DFT results

r2SCAN+rVV10 run on otherwise H-covered diamond(110), reaction NH3(g) → NH2* + H* (dissociative adsorption) at two bonded surface atoms (bare C and bare C), 1.07 nm² cell finished: Bader charge of the reacting N atom at the transition state = -1.01 e, Bader charge of the reacting H atom at the transition state = 0.43 e
r2SCAN+rVV10 run on β-Si3N4(0001) with 6.0 NH2 and 6.0 NH per nm², reaction Al-N-H* + AlMe3 → Al-N-AlMe2* + CH4 (next cycle's ligand exchange; following N-H* + AlMe3 → N-AlMe2* + CH4 and then N-AlMe2* + NH3 → N-AlMe(NH2)* + CH4 and then N-AlMe(NH2)* + NH3 → N-Al(NH2)2* + CH4; the grafted Al is bonded to one N and two NH2 of the surface), 1.50 nm² cell (remark: other bonds change too; charges from the smooth valence density) finished: Bader charge of the reacting N atom at the transition state = -1.54 e, Bader charge of the reacting H atom at the transition state = 0.35 e, Bader charge of the reacting Al atom at the transition state = 2.33 e, Bader charge of the reacting C atom at the transition state = -0.51 e